At the r²SCAN level, Au on Si's site next to interstitial O in diamond cubic Si in Fd-3m (charge +1, Cs symmetry, local vibrational mode: the highest of 2, an asymmetric Si-O-Si stretch) shows a mode kinetic energy fraction on the defect O of 0.80, a fraction of the mode's kinetic energy on a Si atom 1.62 Å from the defect's O atom of 0.11, a fraction of the mode's kinetic energy on a Si atom 1.64 Å from the defect's O atom of 0.09 and a vibration angle of the defect's O atom from a ⟨111⟩ direction of 3 °.